Mg-Ag-Al compound MgAg6Al [P4/mmm], neutral Ag vacancy (site 1 of 2), 32-atom cell by r2SCAN+D3(BJ)-ATM → average DOS within approximately ±0.4 eV of the Fermi level 0.285 states/eV per atom
MgAg2SiTe4 [I-42m], Au substituting for Ag, 1 in 8 by DFT-HSE06 → calculated largest gap near EF 1.284 eV, calculated occupied-unoccupied gap 1.284 eV
Y6Co2Zn [Immm], Fe substituting for Co (9-fold site), 1 in 8 by PBEsol+DMFT → largest long-lived d-shell local moment in the paramagnetic state 0.979 μ_B, largest instantaneous d-electron local moment 1.973 μ_B
Rh2NiAl3 [P4/mmm] by OFR2 (remark: doubtful: it includes the strain energy of another functional's geometry) → ΔEf -0.92 eV/atom
A15 Cr3Si, Fe atom occupying a Si lattice site, 25% Fe by DFT-HSE06 → average DOS within approximately ±0.4 eV of the Fermi level 0.441 states/eV per atom, degree of spin polarisation around EF 6.43 %, total magnetic moment per cell 5.085 μ_B, maximum local spin moment 3.147 μ_B
Hg2Mg2S3Te [P4mm] by DFT-PBEsol → mean atomic volume 22.0 Å³ per atom
Pd-Au-Cu-Sn compound PdAuCuSn2 [P3m1] by N12 → average DOS within approximately ±0.2 eV of the Fermi level 0.330 states/eV per atom
SrAg2Te2 (strontium silver telluride) [C2/c], (001) face, 13.5 Å film by HISS → calculated direct gap Eg,dir 1.972 eV
Ti2S3 [R-3], Cl substituting for S, 1 in 18 by DFT-HSE06 → ΔE_sub 0.19 eV
Fe2Pd5 [C2/c], (001) surface, 7.0 Å film by DFT-PBEsol → electron work function 4.75 eV
Co-Pd-Ni compound CoPd2Ni9 [P4/mmm], neutral Pd-on-Ni antisite defect (site 2 of 4), 48-atom cell, from the pure elements by DFT-r2SCAN → defect formation energy 0.19 eV
HfTiSSe3 [C2/m], sheet, 1 layer by r2SCAN+D3(BJ) → average nearest-neighbour interatomic distance 2.523 Å, out-of-plane distance between the outermost atoms 3.160 Å, lattice constant a 3.628 Å, b-axis length 6.274 Å
RuCoCuAl [F-43m], (110) surface, 4.1 Å film by DFT-HSE06 → average DOS within approximately ±0.2 eV of the Fermi level 0.367 states/eV per atom, degree of spin polarisation around EF -29.35 %, maximum local spin moment 2.089 μ_B
Ti-Ni compound Ti2Ni [I4/mcm], (100) face, 11.9 Å film by SevenNet-0 (machine-learned potential) → surface energy γ 2.04 J/m^2
Mo-Pt-In compound MoPt12In3 [P4/mmm], neutral In vacancy (site 2 of 2), 32-atom cell by DFT-r2SCAN → average outward relaxation of the first-neighbor shell around the defect -0.062 Å, maximum host-atom displacement 0.140 Å
As4In7P3 [Imm2] by DFT-HSE06 → calculated largest gap near EF 0.757 eV, calculated occupied-unoccupied gap 0.757 eV
Sr4Zn3Si (strontium zinc silicide) [Pmm2] by DFT-HSE06 → average DOS within approximately ±0.4 eV of the Fermi level 0.578 states/eV per atom
ScTe (scandium telluride) [P6_3/mmc], (11-20) face, 6.1 Å film by DFT-PBEsol → average DOS within approximately ±0.4 eV of the Fermi level 0.813 states/eV per atom
TiWCrCo5 [Amm2] by DFT-PBEsol → mean atomic volume 11.4 Å³ per atom
Au-Cu-Sn-Bi compound AuCuSnBi [P3m1] by DFT-r2SCAN → average DOS within approximately ±0.2 eV of the Fermi level 0.426 states/eV per atom
Hf4IrCo3 [R-3m], neutral Co vacancy (site 1 of 2), 32-atom cell, from the pure elements by DFT-PBEsol → defect formation energy 1.08 eV
V2PdAuS4 [P-3m1] by rev-vdW-DF2 → average DOS within approximately ±0.4 eV of the Fermi level 0.397 states/eV per atom
YScN2 (yttrium scandium nitride) [R-3m], (10-10) face, 5.7 Å film by DFT-PBEsol → electron work function 3.42 eV
U-Ni-Sn compound U2Ni2Sn [P4/mbm], (100) face, 10.0 Å film by DFT (LDA) → electron work function 3.72 eV